Simulation summary

a free-standing (-111) film of 5 cation layers cut from monoclinic (P21/c) HfO2, with 3 NH3 taken up on each face per 44 Å² cell
functional: r2SCAN on r2SCAN+rVV10 geometries
remark: not checked against measurements
surface energy per unit area (mean of both faces, relative to the crystal and free NH3 at 0 K): 0.25 J/m2
formation energy relative to monoclinic P21/c bulk and gas-phase NH3 at 0 K: 67.0 meV per cation
E_ads per NH3 on the clean slab (negative if exothermic): -0.921 eV

unsupported 6-cation-layer ZrO2 (001) slab cleaved from the tetragonal P42/nmc phase, indexing cell: 3.6 × 3.6 × 5.2 Å, adsorbates: none
functional: PBEsol on r2SCAN+rVV10 geometries
remark: not checked against measurements
surface energy per unit area (mean of both faces): 1.35 J/m2
relative energy ΔE referenced to monoclinic P21/c bulk: 442.6 meV per cation
ΔE_bulk of the parent phase relative to the m-phase (P21/c): 78.7 meV per cation
abs(E_vac(top face) − E_vac(bottom face)): 0.00 eV

free-standing Hf0.5Zr0.5O2 slab (parent phase: antipolar orthorhombic Pbca, orientation: (210), cation layers: 8), 10.0 x 5.2 x 5.1 Å reference cell for hkl, interleaved Hf and Zr planes, uncovered surfaces
functional: r2SCAN+rVV10
remark: not checked against measurements
surface energy per unit area (mean of both faces): 1.96 J/m2
relative energy ΔE referenced to monoclinic P21/c bulk: 584.5 meV per cation
ΔE_bulk of the parent phase relative to the m-phase (P21/c): 22.0 meV per cation
abs(E_vac(top face) − E_vac(bottom face)): 0.11 eV